Computed values

K2NiF4-type Sr$_2$CrO$_4$; r2SCAN; mean absorption of a small sphere in water from 700 to 1350 nm 5.4 μm² per μm³; mean absorption of a small sphere in water from 400 to 700 nm 7.4 μm² per μm³
strontium platinum boride SrPt$_2$B in P6$_2$22; r2SCAN; mean absorption of a small sphere in water from 700 to 1350 nm 5.8 μm² per μm³; mean absorption of a small sphere in water from 400 to 700 nm 18.9 μm² per μm³